{"formula": "Sm2(O2)3", "sg": "No. 167", "xc": "DFT (r2SCAN)", "ΔHf [eV/atom]": -2.23}
{"formula": "CuIn3P2Te2", "sg": "No. 115", "xc": "DFT (r2SCAN)", "ΔHf [eV/atom]": -0.36}
{"formula": "CaLaW4Si4C2", "sg": "No. 123", "xc": "DFT (r2SCAN)", "ΔHf [eV/atom]": -0.34}
{"formula": "Ba2AcNbO6", "sg": "No. 14", "xc": "DFT (r2SCAN)", "ΔHf [eV/atom]": -3.25}
{"formula": "Pb2InTaO6", "sg": "No. 14", "xc": "DFT (r2SCAN)", "ΔHf [eV/atom]": -2.08}
{"formula": "LiMgPdSn", "sg": "No. 216", "xc": "DFT (PBE)", "ΔHf [eV/atom]": -0.58}
{"formula": "UBr2Cl", "sg": "No. 11", "measured": "UBr2Cl (phase not stated): formation enthalpy = -191.9 kcal/mol, or -2.08 eV/atom (298 K, relative to gaseous Br2 or I2, inferred from tabulated entropies)", "xc": "r2SCAN+rVV10", "ΔHf [eV/atom]": -1.97}
{"formula": "TlInTeSe", "sg": "No. 46", "xc": "rev-vdW-DF2", "ΔHf [eV/atom]": -0.42}
{"formula": "Li3U4O12", "sg": "R3", "xc": "DFT (r2SCAN)", "ΔHf [eV/atom]": -3.19}
{"formula": "LiGeSbO5", "sg": "No. 2", "xc": "DFT (r2SCAN)", "ΔHf [eV/atom]": -1.84}
{"formula": "Tl3CdSbO5", "sg": "No. 1", "xc": "r2SCAN+rVV10", "ΔHf [eV/atom]": -1.17}
{"formula": "RbOH·3H2O", "sg": "No. 6", "xc": "DFT (r2SCAN)", "ΔHf [eV/atom]": -1.16}
{"formula": "RbPbBr3", "sg": "No. 148", "xc": "r2SCAN+rVV10", "ΔHf [eV/atom]": -1.41}
{"formula": "Li2CoGe", "sg": "F-43m", "case": "no spin", "xc": "DFT (r2SCAN)", "ΔHf [eV/atom]": -0.13}
{"formula": "TmPt4In", "sg": "F-43m", "xc": "DFT (r2SCAN)", "ΔHf [eV/atom]": -0.87}
{"formula": "PaB12", "sg": "No. 225", "xc": "DFT (r2SCAN)", "ΔHf [eV/atom]": -0.30}
{"formula": "vacancy-ordered double perovskite Cs2ZrCl6", "measured": "formation enthalpy = -2.294 eV/atom (298 K)", "xc": "r2SCAN+rVV10", "ΔHf [eV/atom]": -2.40}
{"formula": "Mg2ZrCl2F6", "sg": "No. 12", "xc": "DFT (r2SCAN)", "ΔHf [eV/atom]": -3.43}
{"formula": "BaMgSiSe4", "sg": "No. 40", "xc": "DFT (PBE)", "ΔHf [eV/atom]": -1.21}
{"formula": "Ra2HgSe2", "sg": "No. 129", "xc": "HSEsol", "ΔHf [eV/atom]": -1.63}
{"formula": "Hf6PoTe2", "sg": "No. 193", "xc": "DFT (r2SCAN)", "ΔHf [eV/atom]": -0.39}
{"formula": "CeGd2Au2", "sg": "Pbam", "xc": "DFT (r2SCAN)", "ΔHf [eV/atom]": -0.66}
{"formula": "NaLu3O4I2", "sg": "Cmcm", "xc": "DFT (PBE)", "ΔHf [eV/atom]": -2.59}
{"formula": "ScZrCl6", "sg": "Pmma", "xc": "r2SCAN+rVV10", "ΔHf [eV/atom]": -2.27}
{"formula": "Ta2WMo3P2", "sg": "C2", "xc": "DFT (PBEsol)", "ΔHf [eV/atom]": -0.51}
{"formula": "MgAl2SiN4", "sg": "I-4", "xc": "DFT (r2SCAN)", "ΔHf [eV/atom]": -1.42}
{"formula": "SeO2", "sg": "No. 1", "measured": "SeO2 (P42/mbc): formation enthalpy = -236.1 kJ/mol (298 K)", "xc": "r2SCAN+rVV10", "ΔHf [eV/atom]": -0.71}
{"formula": "Cs2MgHgF6", "sg": "P4/mmm", "xc": "r2SCAN+rVV10", "ΔHf [eV/atom]": -2.90}
{"formula": "SrIrGa", "sg": "No. 74", "case": "no spin", "xc": "DFT (r2SCAN)", "ΔHf [eV/atom]": -0.44}
{"formula": "Na3UF8", "sg": "I4/mmm", "xc": "r2SCAN+U", "ΔHf [eV/atom]": -3.43}
{"formula": "Li4PrZnSb3", "sg": "R3m", "xc": "r2SCAN+rVV10", "ΔHf [eV/atom]": -0.76}
{"formula": "Li4SrCaSi2", "sg": "R-3m", "xc": "r2SCAN+rVV10", "ΔHf [eV/atom]": -0.34}